{"compound": "Rb2MgCl2I2(100)", "space_group": "I4/mmm", "system": "thickness t = 5.1 Å", "method": "r2SCAN+rVV10", "surface energy [J m⁻²]": 0.26}
{"compound": "BaRh4Sn6", "space_group": "I-42m", "system": "(001) surface, 14.4 Å film", "method": "r2SCAN+SOC", "remark": "doubtful: it includes the strain energy of another functional's geometry", "surface energy [J m⁻²]": 0.93}